DFT results

| formula | symmetry | system | lab value | theory | remark | result |
|---|---|---|---|---|---|---|
| Ir5O28Y11 | P1, triclinic | - | - | r2SCAN | - | states at Fermi level with spin-orbit coupling 0.12 per eV per atom |
| Lu2O5Zr | Cmcm, orthorhombic | Nb-on-Zr substitution (NbZr), growth conditions most conducive to defect formation | - | r²SCAN with HSE06 band edges | - | formation energy with Fermi level in mid gap -0.58 eV |
| BaGaMgPt2 | I-4m2, tetragonal | - | - | r2SCAN | - | field gradient Vzz (Pt) -19.0 ×10²¹ V/m²; field gradient's asymmetry (Pt) 0.97 |
| Ag2AuCsTe2 | C2/m, monoclinic | 197Au Mössbauer resonance | - | r²SCAN+rVV10 | - | quadrupole splitting (Au) -2.46 mm/s; field gradient Vzz (Au) -23.1 ×10²¹ V/m²; field gradient's asymmetry (Au) 0.16 |
| Ca8N5 | F-43m, cubic | - | - | HSE06 | - | calculated band gap 0.81 eV |
| IrLa3Sb | Pnma, orthorhombic | 193Ir Mössbauer resonance | - | r²SCAN+rVV10 | - | quadrupole splitting (Ir) -3.69 mm/s; field gradient Vzz (Ir) -22.6 ×10²¹ V/m²; field gradient's asymmetry (Ir) 0.61 |
| rutile IrO2 (100) on top of cubic PoO2 (110) | - | - | - | r²SCAN+rVV10 with HSE06 band edges | this method failed a lab check: a barrier's change between two metals on one substrate | electron barrier 0.02 eV |
| Au4BaBi2 | I4/mmm, tetragonal | - | - | r²SCAN+rVV10 | - | field gradient Vzz (Ba) 0.39 ×10²¹ V/m²; field gradient's asymmetry (Ba) 0.00; quadrupole coupling size (Ba) 2.25 MHz; highest NQR line (Ba) 1.13 MHz; field gradient Vzz (Au) -8.60 ×10²¹ V/m²; field gradient's asymmetry (Au) 0.15 |
| PtSn2Sr2 | C2/m, monoclinic | - | - | r2SCAN | - | field gradient Vzz (Pt) 14.7 ×10²¹ V/m²; field gradient's asymmetry (Pt) 0.19 |
| CaH4MgNi | P213, cubic | - | - | r2SCAN | - | electron Frohlich coupling 3.87; electron polaron binding 134 meV; hole Frohlich coupling 3.59; hole polaron binding 124 meV |
| AuNNp | P4/nmm, tetragonal | 197Au Mössbauer resonance | - | r2SCAN | - | quadrupole splitting (Au) 1.55 mm/s; field gradient Vzz (Au) 14.7 ×10²¹ V/m²; field gradient's asymmetry (Au) 0.00 |
| NaCrCl4 | C2/c | - | - | r²SCAN with spin–orbit coupling | - | orbital moments (spins along [0.24 0 1], Cr) -0.015 μB; orbital moments (spins along b, Cr) -0.017 μB |
| Ba2O6SbYb | Fm-3m, cubic | - | - | HSE06 | - | calculated least direct gap 4.87 eV |
| Sb(0001) on C(110) (diamond structure) | - | - | Sb on C (diamond): work of adhesion 0.18 J/m² (liquid metal, contact angle) | r²SCAN+rVV10 | this method failed its lab check | work of adhesion (at most twice the metal's surface energy) 0.48 J/m² |
| strontium monoaluminate (SrAl2O4) | P21, monoclinic | - | - | r2SCAN | signs depend on the cell's orientation | ions' part of the Pockels coefficient (r43) 0.03 pm/V |
| AgO6V2 | P-1, triclinic | - | - | r²SCAN shifted to the HSE06 gap | - | direct absorption at 589 nm 42 per μm |
| Ta6O13(TeO3)2 | P63/m | C on O's site, site 12i at 0.06 0.63 0.56, in the growth that favours it most | - | r²SCAN+rVV10 with HSE06 band edges | further charges may be stable | formation energy with Fermi level at valence band top (charge +4) -3.83 eV; formation energy with Fermi level at valence band top (charge +3) -0.88 eV |
| TaVRu | I4mm | - | - | r2SCAN | - | Curie Weiss temperature 79 K |
| AuLa2Zn3 | Fmmm, orthorhombic | - | - | r2SCAN | - | field gradient Vzz (Au) 41.1 ×10²¹ V/m²; field gradient's asymmetry (Au) 0.12; quadrupole coupling size (Au) 544 MHz; highest NQR line (Au) 273 MHz |
| Ag3AuBa2Sb4 | P-4m2, tetragonal | - | - | r²SCAN+rVV10 | - | quadrupole coupling size (Au) 34.1 MHz; highest NQR line (Au) 17.0 MHz |
| Cl8H2MnRb | P-1, triclinic | - | - | r²SCAN+U+rVV10 shifted to the HSE06 gap | - | refractive index at 589 nm (at 15° from a) 1.85; refractive index at 589 nm (at 17° from c) 2.23; refractive index at 589 nm (at 34° from b) 2.46 |
| AuBr2ClRb | I4/mmm, tetragonal | - | - | r²SCAN+rVV10 shifted to the HSE06 gap | - | direct absorption at 589 nm 39 per μm |
| alpha-quartz germanium(IV) oxide | P3121, trigonal | F–P complex (FO–PGe) | - | HSE06 | - | net spin moment (charge +2) 0 μB |
| BBa2FN2 | Pnma, orthorhombic | temperature: 300 K | - | r2SCAN | - | frequency below which heat is carried in 100 nm grains (50%) 44 cm-1 |